According to SevenNet-l3i5 (machine-learned potential), the neutral lithium self-interstitial (Li_i) in inverse perovskite lithium barium fluoride (relative to the pure elements, supercell of 40 atoms) has a formation energy of 1.20 eV.